Calculated properties

[transition-state theory with Eckart tunneling on PW6B95-D3(BJ)//ωB97X-D3(BJ)] the gas-phase silylation MoO2F2 + SiH2Cl2 → MoO2(SiHCl2)F + HF (remark: not checked against measurements): log10 of the rate constant in cm³ molecule⁻¹ s⁻¹ (100 °C, high-pressure limit) = -38.1, log10 of the rate constant in cm³ molecule⁻¹ s⁻¹ (200 °C, high-pressure limit) = -33.1, log10 of the rate constant in cm³ molecule⁻¹ s⁻¹ (300 °C, high-pressure limit) = -29.7, log10 of the rate constant in cm³ molecule⁻¹ s⁻¹ (400 °C, high-pressure limit) = -27.4
[transition-state theory with Eckart tunneling on PW6B95-D3(BJ)//ωB97X-D3(BJ)] gas-phase protolysis Ni(CH2CHCH2)Cp + HCOOH → Ni(HCOO)Cp + CH3CHCH2 (remark: the same calculation in ωB97M-V missed its lab check on rates; needs a change of spin, so may be far slower): log10 of the rate constant in cm³ molecule⁻¹ s⁻¹ (100 °C, triplet path, high-pressure limit) = -18.6, log10 of the rate constant in cm³ molecule⁻¹ s⁻¹ (200 °C, triplet path, high-pressure limit) = -17.6, log10 of the rate constant in cm³ molecule⁻¹ s⁻¹ (300 °C, triplet path, high-pressure limit) = -16.9, log10 of the rate constant in cm³ molecule⁻¹ s⁻¹ (400 °C, triplet path, high-pressure limit) = -16.4
[transition-state theory with Eckart tunneling on PW6B95-D3(BJ)//ωB97X-D3(BJ)] gas-phase formation of Al(NH2NH)(C2H5)2 and C2H6 from Al(C2H5)3 and N2H4 by protonolysis (remark: the same calculation in ωB97M-V missed its lab check on rates): log10 of the rate constant in cm³ molecule⁻¹ s⁻¹ (100 °C, high-pressure limit) = -16.5, log10 of the rate constant in cm³ molecule⁻¹ s⁻¹ (200 °C, high-pressure limit) = -16.1, log10 of the rate constant in cm³ molecule⁻¹ s⁻¹ (300 °C, high-pressure limit) = -15.8, log10 of the rate constant in cm³ molecule⁻¹ s⁻¹ (400 °C, high-pressure limit) = -15.6
[transition-state theory with Eckart tunneling on PW6B95-D3(BJ)//ωB97X-D3(BJ)] gas-phase formation of SiCl3N(CH3)2 and H2 from SiHCl3 and HN(CH3)2 by protonolysis (remark: the same calculation in ωB97M-V missed its lab check on rates): log10 of the rate constant in cm³ molecule⁻¹ s⁻¹ (100 °C, high-pressure limit) = -31.4, log10 of the rate constant in cm³ molecule⁻¹ s⁻¹ (200 °C, high-pressure limit) = -28.0, log10 of the rate constant in cm³ molecule⁻¹ s⁻¹ (300 °C, high-pressure limit) = -25.7, log10 of the rate constant in cm³ molecule⁻¹ s⁻¹ (400 °C, high-pressure limit) = -24.1
[transition-state theory with Eckart tunneling on PW6B95-D3(BJ)//ωB97X-D3(BJ)] gas-phase reaction Ru(EtCp)(dmpd) + Si(OH)4 → Ru(OSi(OH)3)(dmpd) + EtCpH, second reactant: a molecular model of a silanol, in a model with no Si-H; surface modeled: silica; EtCpH: 1-ethylcyclopentadiene, dmpd: 2,4-dimethylpentadienyl (remark: not checked against measurements; part of the path wasn't followed, so the barrier may be higher): log10 of the rate constant in cm³ molecule⁻¹ s⁻¹ (100 °C, high-pressure limit) = -37.1, log10 of the rate constant in cm³ molecule⁻¹ s⁻¹ (200 °C, high-pressure limit) = -32.7, log10 of the rate constant in cm³ molecule⁻¹ s⁻¹ (300 °C, high-pressure limit) = -29.8, log10 of the rate constant in cm³ molecule⁻¹ s⁻¹ (400 °C, high-pressure limit) = -27.7
[transition-state theory with Eckart tunneling on r2SCAN-D4//ωB97X-D3(BJ)] the gas-phase oxidative addition Ir(acac)(CO)2 + SiH4 → IrH(SiH3)(acac)(CO)2, acac: acetylacetonate (remark: the same calculation in ωB97M-V missed its lab check on rates; may be far slower at low pressure): log10 of the rate constant in cm³ molecule⁻¹ s⁻¹ (100 °C, high-pressure limit) = -20.8, log10 of the rate constant in cm³ molecule⁻¹ s⁻¹ (200 °C, high-pressure limit) = -19.2, log10 of the rate constant in cm³ molecule⁻¹ s⁻¹ (300 °C, high-pressure limit) = -18.0, log10 of the rate constant in cm³ molecule⁻¹ s⁻¹ (400 °C, high-pressure limit) = -17.2
[transition-state theory with Eckart tunneling on r2SCAN-D4//ωB97X-D3(BJ)] gas-phase abstraction reaction of ZrCl4 with SiCl3 to give ZrCl3 and SiCl4 (remark: not checked against measurements): log10 of the rate constant in cm³ molecule⁻¹ s⁻¹ (100 °C, high-pressure limit) = -18.0, log10 of the rate constant in cm³ molecule⁻¹ s⁻¹ (200 °C, high-pressure limit) = -17.4, log10 of the rate constant in cm³ molecule⁻¹ s⁻¹ (300 °C, high-pressure limit) = -16.9, log10 of the rate constant in cm³ molecule⁻¹ s⁻¹ (400 °C, high-pressure limit) = -16.6
[transition-state theory with Eckart tunneling on PBE0-D3(BJ)//ωB97X-D3(BJ)] the gas-phase protolysis Ru(EtCp)2 + HI → Ru(EtCp)I + EtCpH, EtCpH: 1-ethylcyclopentadiene (remark: the same calculation in ωB97M-V missed its lab check on rates): log10 of the rate constant in cm³ molecule⁻¹ s⁻¹ (100 °C, high-pressure limit) = -28.7, log10 of the rate constant in cm³ molecule⁻¹ s⁻¹ (200 °C, high-pressure limit) = -24.4, log10 of the rate constant in cm³ molecule⁻¹ s⁻¹ (300 °C, high-pressure limit) = -22.4, log10 of the rate constant in cm³ molecule⁻¹ s⁻¹ (400 °C, high-pressure limit) = -21.0
[transition-state theory with Eckart tunneling on CCSD(T)//ωB97X-D3(BJ)] gas-phase abstraction reaction of NbF5 with SiH3 to give NbF4 and SiH3F (remark: not checked against measurements; overstated, as the saddle lies below the reactants; its basis overbinds saddles with such heavy atoms, so the barrier is probably too low): log10 of the rate constant in cm³ molecule⁻¹ s⁻¹ (100 °C, high-pressure limit) = -14.6, log10 of the rate constant in cm³ molecule⁻¹ s⁻¹ (200 °C, high-pressure limit) = -14.3, log10 of the rate constant in cm³ molecule⁻¹ s⁻¹ (300 °C, high-pressure limit) = -14.1, log10 of the rate constant in cm³ molecule⁻¹ s⁻¹ (400 °C, high-pressure limit) = -13.9
[transition-state theory with Eckart tunneling on r2SCAN-D4//ωB97X-D3(BJ)] gas-phase reaction MoOF4 + Si(NH2)(OSiH3)3 → MoO(NHSi(OSiH3)3)F3 + HF, second reactant: a molecular model of an amino group on oxide; surface modeled: silicon oxynitride (remark: not checked against measurements): log10 of the rate constant in cm³ molecule⁻¹ s⁻¹ (100 °C, high-pressure limit) = -19.0, log10 of the rate constant in cm³ molecule⁻¹ s⁻¹ (200 °C, high-pressure limit) = -18.4, log10 of the rate constant in cm³ molecule⁻¹ s⁻¹ (300 °C, high-pressure limit) = -17.9, log10 of the rate constant in cm³ molecule⁻¹ s⁻¹ (400 °C, high-pressure limit) = -17.6
[transition-state theory with Eckart tunneling on CCSD(T)//ωB97X-D3(BJ)] gas-phase reaction SiCl(CH3)3 + SiH3NHSiH3 → Si(CH3)3(N(SiH3)2) + HCl, second reactant: a molecular model of an imide bridge; surface modeled: silicon nitride (remark: not checked against measurements): log10 of the rate constant in cm³ molecule⁻¹ s⁻¹ (100 °C, high-pressure limit) = -34.2, log10 of the rate constant in cm³ molecule⁻¹ s⁻¹ (200 °C, high-pressure limit) = -30.3, log10 of the rate constant in cm³ molecule⁻¹ s⁻¹ (300 °C, high-pressure limit) = -27.7, log10 of the rate constant in cm³ molecule⁻¹ s⁻¹ (400 °C, high-pressure limit) = -25.9
[transition-state theory with Eckart tunneling on ωB97M-V//ωB97X-D3(BJ)] gas-phase abstraction Ru(Me-amd)2(CO)2 + H → Ru(CH3NC(CH2)NCH3)(Me-amd)(CO)2 + H2, Me-amd: N,N'-dimethylacetamidinate (remark: not checked against measurements): log10 of the rate constant in cm³ molecule⁻¹ s⁻¹ (100 °C, high-pressure limit) = -15.5, log10 of the rate constant in cm³ molecule⁻¹ s⁻¹ (200 °C, high-pressure limit) = -14.7, log10 of the rate constant in cm³ molecule⁻¹ s⁻¹ (300 °C, high-pressure limit) = -14.1, log10 of the rate constant in cm³ molecule⁻¹ s⁻¹ (400 °C, high-pressure limit) = -13.6
[transition-state theory with Eckart tunneling on ωB97M-V//ωB97X-D3(BJ)] gas-phase abstraction Al(CH3CH(CH3)O)(CH3)2 + OH → Al(CH3CH(CH3)O)(CH2)(CH3) + H2O (remark: in ωB97M-V at 300 °C it's limited by collisions, so only an upper bound; overstated, as the saddle lies below the reactants; the pair may be trapped as a complex): log10 of the rate constant in cm³ molecule⁻¹ s⁻¹ (100 °C, high-pressure limit) = -9.2, log10 of the rate constant in cm³ molecule⁻¹ s⁻¹ (200 °C, high-pressure limit) = -9.2, log10 of the rate constant in cm³ molecule⁻¹ s⁻¹ (300 °C, high-pressure limit) = -9.1, log10 of the rate constant in cm³ molecule⁻¹ s⁻¹ (400 °C, high-pressure limit) = -9.1
[transition-state theory with Eckart tunneling on PBE0-D3(BJ)//ωB97X-D3(BJ)] gas-phase formation of Hf(NH2NH)I3 and HI from HfI4 and N2H4 by protonolysis (remark: the same calculation in ωB97M-V missed its lab check on rates): log10 of the rate constant in cm³ molecule⁻¹ s⁻¹ (100 °C, high-pressure limit) = -11.9, log10 of the rate constant in cm³ molecule⁻¹ s⁻¹ (200 °C, high-pressure limit) = -12.3, log10 of the rate constant in cm³ molecule⁻¹ s⁻¹ (300 °C, high-pressure limit) = -12.5, log10 of the rate constant in cm³ molecule⁻¹ s⁻¹ (400 °C, high-pressure limit) = -12.6
[transition-state theory with Eckart tunneling on ωB97M-V//ωB97X-D3(BJ)] gas-phase reaction HfCl4 + Si(OH)2(OSiH3)2 → Hf(OSi(OH)(OSiH3)2)Cl3 + HCl, second reactant: a molecular model of a geminal silanol; surface modeled: silica (remark: not checked against measurements; another of the model's groups binds in the highest saddle, which may lie too low; overstated, as the saddle lies below the reactants): log10 of the rate constant in cm³ molecule⁻¹ s⁻¹ (100 °C, high-pressure limit) = -13.1, log10 of the rate constant in cm³ molecule⁻¹ s⁻¹ (200 °C, high-pressure limit) = -13.8, log10 of the rate constant in cm³ molecule⁻¹ s⁻¹ (300 °C, high-pressure limit) = -14.3, log10 of the rate constant in cm³ molecule⁻¹ s⁻¹ (400 °C, high-pressure limit) = -14.5
[transition-state theory with Eckart tunneling on CCSD(T)//ωB97X-D3(BJ)] gas-phase oxidative-addition pathway from RhH(CO)3 + HCl to RhH2Cl(CO)3 (remark: the same calculation in ωB97M-V missed its lab check on rates; may be far slower at low pressure; its basis overbinds saddles with such heavy atoms, so the barrier is probably too low): log10 of the rate constant in cm³ molecule⁻¹ s⁻¹ (100 °C, high-pressure limit) = -19.5, log10 of the rate constant in cm³ molecule⁻¹ s⁻¹ (200 °C, high-pressure limit) = -18.1, log10 of the rate constant in cm³ molecule⁻¹ s⁻¹ (300 °C, high-pressure limit) = -17.2, log10 of the rate constant in cm³ molecule⁻¹ s⁻¹ (400 °C, high-pressure limit) = -16.5
[transition-state theory with Eckart tunneling on r2SCAN-D4//ωB97X-D3(BJ)] gas-phase reaction Ti(N(CH3)2)4 + Si(OH)(NH2)3 → Ti(OSi(NH2)3)(N(CH3)2)3 + HN(CH3)2, second reactant: a molecular model of a silanol on nitride; surface modeled: silicon nitride (remark: not checked against measurements; overstated, as the saddle lies below the reactants): log10 of the rate constant in cm³ molecule⁻¹ s⁻¹ (100 °C, high-pressure limit) = -13.9, log10 of the rate constant in cm³ molecule⁻¹ s⁻¹ (200 °C, high-pressure limit) = -14.6, log10 of the rate constant in cm³ molecule⁻¹ s⁻¹ (300 °C, high-pressure limit) = -15.0, log10 of the rate constant in cm³ molecule⁻¹ s⁻¹ (400 °C, high-pressure limit) = -15.2
[transition-state theory with Eckart tunneling on PBE0-D3(BJ)//ωB97X-D3(BJ)] gas-phase formation of Zr(HCOO)F3 and HF from ZrF4 and HCOOH by protonolysis (remark: the same calculation in ωB97M-V missed its lab check on rates; overstated, as the saddle lies below the reactants): log10 of the rate constant in cm³ molecule⁻¹ s⁻¹ (100 °C, high-pressure limit) = -13.5, log10 of the rate constant in cm³ molecule⁻¹ s⁻¹ (200 °C, high-pressure limit) = -13.6, log10 of the rate constant in cm³ molecule⁻¹ s⁻¹ (300 °C, high-pressure limit) = -13.6, log10 of the rate constant in cm³ molecule⁻¹ s⁻¹ (400 °C, high-pressure limit) = -13.6
[transition-state theory with Eckart tunneling on PBE0-D3(BJ)//ωB97X-D3(BJ) (ωB97X-V for some structures)] silyl-transfer reaction WCl5 + SiHCl3 → W(SiCl3)Cl4 + HCl in the gas phase (remark: not checked against measurements; strong spin-orbit coupling is left out): log10 of the rate constant in cm³ molecule⁻¹ s⁻¹ (100 °C, high-pressure limit) = -30.2, log10 of the rate constant in cm³ molecule⁻¹ s⁻¹ (200 °C, high-pressure limit) = -26.9, log10 of the rate constant in cm³ molecule⁻¹ s⁻¹ (300 °C, high-pressure limit) = -24.7, log10 of the rate constant in cm³ molecule⁻¹ s⁻¹ (400 °C, high-pressure limit) = -23.1
[transition-state theory with Eckart tunneling on ωB97M-V//ωB97X-D3(BJ)] gas-phase abstraction Ru(cymene)(chd) + H → Ru(cyclo[CH2CHCHCHCHCH])(cymene) + H2, chd: 1,3-cyclohexadiene, cymene: p-cymene (remark: not checked against measurements): log10 of the rate constant in cm³ molecule⁻¹ s⁻¹ (100 °C, high-pressure limit) = -13.0, log10 of the rate constant in cm³ molecule⁻¹ s⁻¹ (200 °C, high-pressure limit) = -12.6, log10 of the rate constant in cm³ molecule⁻¹ s⁻¹ (300 °C, high-pressure limit) = -12.3, log10 of the rate constant in cm³ molecule⁻¹ s⁻¹ (400 °C, high-pressure limit) = -12.0
[transition-state theory with Eckart tunneling on ωB97M-V//ωB97X-D3(BJ)] the gas-phase silylation AlCl3 + Si2H6 → Al(SiH3)Cl2 + SiH3Cl (remark: not checked against measurements; part of the path wasn't followed, so the barrier may be higher): log10 of the rate constant in cm³ molecule⁻¹ s⁻¹ (100 °C, high-pressure limit) = -30.4, log10 of the rate constant in cm³ molecule⁻¹ s⁻¹ (200 °C, high-pressure limit) = -27.0, log10 of the rate constant in cm³ molecule⁻¹ s⁻¹ (300 °C, high-pressure limit) = -24.7, log10 of the rate constant in cm³ molecule⁻¹ s⁻¹ (400 °C, high-pressure limit) = -23.1
[transition-state theory with Eckart tunneling on PBE0-D3(BJ)//ωB97X-D3(BJ)] gas-phase ligand-exchange reaction SiF4 + BH3 → SiHF3 + BH2F (remark: not checked against measurements): log10 of the rate constant in cm³ molecule⁻¹ s⁻¹ (100 °C, high-pressure limit) = -19.9, log10 of the rate constant in cm³ molecule⁻¹ s⁻¹ (200 °C, high-pressure limit) = -18.3, log10 of the rate constant in cm³ molecule⁻¹ s⁻¹ (300 °C, high-pressure limit) = -17.3, log10 of the rate constant in cm³ molecule⁻¹ s⁻¹ (400 °C, high-pressure limit) = -16.6
[transition-state theory with Eckart tunneling on PBE0-D3(BJ)//ωB97X-D3(BJ)] gas-phase insertion MoH2Cp2 + SiH2 → MoH(SiH3)Cp2 (remark: the same calculation in ωB97M-V missed its lab check on rates; in ωB97M-V at 300 °C it's limited by collisions, so only an upper bound; overstated, as the saddle lies below the reactants; may be far slower at low pressure): log10 of the rate constant in cm³ molecule⁻¹ s⁻¹ (100 °C, high-pressure limit) = -9.4, log10 of the rate constant in cm³ molecule⁻¹ s⁻¹ (200 °C, high-pressure limit) = -9.3, log10 of the rate constant in cm³ molecule⁻¹ s⁻¹ (300 °C, high-pressure limit) = -9.3, log10 of the rate constant in cm³ molecule⁻¹ s⁻¹ (400 °C, high-pressure limit) = -9.2
[transition-state theory with Eckart tunneling on r2SCAN-D4//ωB97X-D3(BJ)] gas-phase reaction Si(CH3)2(N(CH3)2)2 + Si(OH)(OSiH3)3 → Si(OH)(CH3)2(N(CH3)2) + Si(OSiH3)3(N(CH3)2), second reactant: a molecular model of a lone silanol; surface modeled: silica (remark: not checked against measurements): log10 of the rate constant in cm³ molecule⁻¹ s⁻¹ (100 °C, high-pressure limit) = -31.0, log10 of the rate constant in cm³ molecule⁻¹ s⁻¹ (200 °C, high-pressure limit) = -28.6, log10 of the rate constant in cm³ molecule⁻¹ s⁻¹ (300 °C, high-pressure limit) = -26.9, log10 of the rate constant in cm³ molecule⁻¹ s⁻¹ (400 °C, high-pressure limit) = -25.6